Computed values

Y–O bond cleavage in Y(OH)F(H2O)-OY(OH)2(H2O) (a cluster model of Y2O3) by HF2⁻ in aqueous solution, 3 further explicit waters, etchant at 1 mol/L, a path on which the metal first binds the new group; PBE0-D3(BJ)/SMD//B3LYP-D4 (remark: this method missed its lab check; the metal has fewer neighbors than in many solids, so may react far more easily than its film; the metal may hold too few waters; ωB97M-V's barriers on metals are below measured ones; forms with a further bridge, which can be much lower, were left out); Gibbs energy barrier at 25 °C (largest rise from the reactants or any minimum reached first): 49.2 kJ/mol; log10 of the Eyring rate per bond in s⁻¹ (25 °C, 1 mol/L of etchant): 4.2
TiSi2 (#63), mode I cleavage on (100), C49 structure, axes a < c < b, a cut that shares one atomic plane's atoms between the two sides, with 1 Ti and 1 Si per cell outermost on one side and 1 Ti and 3 Si per cell on the other; r2SCAN (remark: this cut was chosen for its relaxed work, and a flat one may break fewer bonds); density of broken bonds: 41.5 per nm²